Calculated properties

Crystal & Symmetry & System & Functional & Remark & Result \\
\hline
nickel (Ni) & Fm-3m & kink in the {100}-microfaceted close-packed step (A step) on the (111) surface, using the kinked (9 7 13) surface without reconstruction, kink separation 6.1 Å, terraces of width 8.2 Å & GGA-PBEsol & the same calculation in r2SCAN+rVV10 missed its lab check & kink creation energy 189 meV; estimated mean separation of thermally excited kinks (25 °C, independent-kink approximation) 200 nm; estimated mean separation of thermally excited kinks (200 °C, independent-kink approximation) 13 nm; estimated mean separation of thermally excited kinks (400 °C, independent-kink approximation) 3.5 nm \\
perovskite CdHfO3 & - & stress-free, space group R3c, pseudocubic axes a ≤ b ≤ c & DFT-LDA & the same calculation in r2SCAN+rVV10 missed its lab check & a-axis soft-mode frequency 180 cm^-1; polar soft-mode frequency ω$_{SM}$ along b 180 cm^-1; a-axis soft-mode contribution normalized to the a-axis ionic dielectric constant 0.13; soft-mode fraction of the ionic dielectric constant along b 0.13 \\